Computed values

| formula | theory | log10 of the forward rate constant in s⁻¹ (200 °C) | log10 of the forward rate constant in s⁻¹ (300 °C) | log10 of the forward rate constant in s⁻¹ (400 °C) | log10 of the backward rate constant in s⁻¹ (300 °C, per site at unit coverages) |
|---|---|---|---|---|---|
| CH3CH* → CH3* + CH* on Mo(111) | harmonic transition-state theory on RPBE//rev-vdW-DF2 | 3.1 | 4.7 | 5.9 | 1.4 |